Calculated properties

- monoclinic (P21/c) ZrO2 with Ce on 12.5% of the cation sites, with the dopants filling adjacent cation planes in turn, normal to the polar phase's b axis, stress-free, Zr28Ce4O64 cell: r2SCAN+rVV10 (remark: not checked against measurements) VRH bulk modulus 146 GPa, G<sub>H</sub> 86 GPa
- a-Si<sub>3</sub>N<sub>4</sub> with 4.3 F/nm² and 4.3 NH/nm², HfCl4 adsorbed, 1.16 nm² supercell: transition-state theory on optB88-vdW//r2SCAN+rVV10 (remark: not checked against measurements; one patch of a glass that a learned potential made; the slab has a lower form) Arrhenius activation energy E<sub>a</sub>,des for desorption of the intact molecule, T = 250 °C 0.87 eV, log10 of the molecular desorption rate constant in s⁻¹ at 150 °C 6.4, log10 of the molecular desorption rate constant in s⁻¹ at 250 °C 8.4, log10 of the molecular desorption rate constant in s⁻¹ at 350 °C 9.8, log10 of the molecular desorption rate constant in s⁻¹ at 450 °C 10.7
- am-InGaZnO<sub>4</sub>, O atom (bonded to 2 In and 1 Ga; 3.63 Å from the defect) at an O vacancy holding two H (charge +2; as one H on metal and a hydroxyl; the missing O was bonded to 2 Ga and 1 Zn; nearest metals Ga at 2.0 Å, Zn at 2.1 Å, Ga at 2.5 Å, Ga at 3.1 Å and In at 3.4 Å): LAK on r2SCAN geometries (remark: such values missed their lab check; a learned potential made the glass) ¹⁷O quadrupole coupling constant (C_Q) 5.16 MHz
- the reaction CH3C(CH)CH3* → CH3C(C)CH3* + H* on Ni(111): r2SCAN+rVV10//rev-vdW-DF2 (remark: the same calculation in rev-vdW-DF2 missed its lab check) E<sub>a</sub> from the adsorbed reactant 0.33 eV
- GaAs [F-43m], ordered alloy with P on 1 of 4 As sites, neutral Ga4As3P cell of symmetry P-43m, in shear on (111) along [11-2], other stresses relaxed: DFT-r2SCAN (remark: not checked against measurements; another distortion may set in much earlier; earlier instabilities weren't tested) theoretical strength in shear τ<sub>th</sub> (first local maximum of the Cauchy stress) 6.70 GPa, critical engineering shear strain at the stress peak 42 %, relative change in ideal shear strength τ<sub>max</sub> vs. the pure host 5.4 %
- bare W(100), one impact of a neutral 25 eV He atom, incident along the normal, on a line that passes 1.87 Å from W at the top and 1.94 Å from W at the top, slab at 0 K, at the moment of the greatest force on the projectile: r2SCAN molecular dynamics (remark: one trajectory, not a mean) F<sub>projectile</sub> 91.9 eV/Å, nearest-neighbour projectile–W separation d<sub>NN</sub> 1.02 Å, projectile depth below the topmost host atom (negative if above) 0.56 Å, E<sub>kin</sub>,proj 1.37 eV
- rock-salt NZr [Fm-3m, No. 225], B diffusing interstitially, path: the lowest for long-range travel: DFT-r2SCAN (remark: not checked against measurements) E<sub>mig</sub> 2.64 eV
- amorphous oxide with a metal composition of In:Ga:Zn = 1:4:1, In atom (bonded to 5 O; to 6 O without the defect; 3.72 Å from the defect) at interstitial H (charge -1; as H on metal; nearest metals Ga at 1.6 Å, Ga at 2.9 Å, Ga at 3.1 Å, In at 3.2 Å and In at 3.2 Å): HSE06 on r2SCAN geometries (remark: such values missed their lab check, which had only other elements; a learned potential made the glass; usually not the lowest form at this charge; includes a lasting rearrangement of the glass) ¹¹⁵In quadrupolar coupling constant C_Q 334 MHz
- asymmetric 8.2° tilt grain boundary about [0001], (1 -2 1 0)/(3 -8 5 0) in hcp Ru: PBEsol + Landauer transport (remark: the same calculation in r2SCAN missed its lab check; a lower structure may exist) specific resistance (resistance × area) 0.276 fΩ m², average electron reflection coefficient, incident from the (1 -2 1 0) grain 28.2 %, average electron reflection coefficient, incident from the (3 -8 5 0) grain 28.9 %, specific Landauer conductance (per unit area) 1.034 ×10¹⁵ S/m²
- SiMe(NMe2)3 adsorbed on hydroxylated α-Al2O3(0001), with 15.3 bridging OH per nm², coverage 0.73 × 10¹⁴ cm⁻², molecular state: r2SCAN+rVV10 deformation energy of the surface 0.03 eV, distortion energy of the adsorbate, E<sub>dist</sub>,ads 0.27 eV, interaction energy (E<sub>int</sub>) of the distorted fragments, adsorbate and surface -1.12 eV, nonlocal dispersion component of E<sub>ads</sub> -0.61 eV
- amorphous oxide with a metal composition of In:Ga:Zn = 1:3:2, O atom (neighbours Ga at 1.83 Å (which has 3 O), Ga at 1.86 Å (4 O), Zn at 1.94 Å (4 O); 3.04 Å from the defect) at an O vacancy (charge +1; the missing O was bonded to 3 Ga; nearest metals Ga at 1.9 Å, Ga at 1.9 Å, Ga at 2.1 Å, Ga at 3.5 Å and Ga at 3.6 Å): HSE06 on r2SCAN geometries (remark: a learned potential made the glass; this form is never the stable one in HSE06) N<sub>s</sub>↑ − N<sub>s</sub>↓ in the atom's PAW sphere 0.007 electrons, p-projected spin density integrated over the atomic PAW sphere 0.049 electrons
- Sn at the Cu(111)/β-Si<sub>3</sub>N<sub>4</sub>(0001) coincidence interface, substitution at the most open Cu site, coverage one solute per 0.50 nm², 9 and 1 surface cells matched, relative rotation 0°, Si<sub>3</sub>N<sub>4</sub> strained -0.3% and -0.3%: DFT-r2SCAN (remark: not checked against measurements; an idealized interface, with no sites tried inside the Si3N4) solute binding energy relative to a substitutional site in bulk Cu, negative if bound -0.43 eV
- wurtzite-type AlN with calcium substituted on 8.33% and silicon on 8.33% of the cation sites, (0001) film, -3% biaxial strain, one Al<sub>40</sub>Ca<sub>4</sub>Si<sub>4</sub>N<sub>48</sub> SQS: r2SCAN+rVV10 effective coordination number (ECN) of N 3.7, average bond distance of N to its bonded neighbors 1.857 Å
- reaction Rh(acac)(CO)2(g) + 3 N2H4(g) → Rh(s) + 4 CO(g) + 7/2 H2(g) + 3 N2(g) + 3 CH4(g), acac: acetylacetonate: ωB97M-V with measured sublimation enthalpies (remark: this method missed its lab check) change in enthalpy on reaction, ΔH, at 298 K -2.89 eV
- amorphous HfO2 with 6.7 F per nm², top Hf atom (originally bonded to 5 F and 1 O) carrying 3 Br (the surface has 3 F fewer), 1.19 nm² cell: r2SCAN+rVV10 (remark: a state may be metastable; one patch of a glass that a learned potential made; the surface is metastable, as it has a lower form) net Bader charge on the Hf atom 2.63 e, sum of the Bader charges of the ligands -1.88 e, outward relaxation of the Hf atom 0.26 Å, length of the shortest bond between Hf and a surface atom 1.99 Å, no. of Hf-surface bonds left 4
- free-standing (011) slab of monoclinic (P21/c) Hf<sub>0.5</sub>Zr<sub>0.5</sub>O<sub>2</sub> with 6 cation layers, layered order with Hf and Zr each on every other plane, no surface passivation: HSE06 on r2SCAN+rVV10 geometries (remark: not checked against measurements; the k-mesh can miss a band edge) E<sub>vac</sub> − E<sub>VBM</sub> averaged over both surfaces 6.96 eV, EA (average of both surfaces) 1.69 eV, theoretical bandgap (counting any surface states) 5.27 eV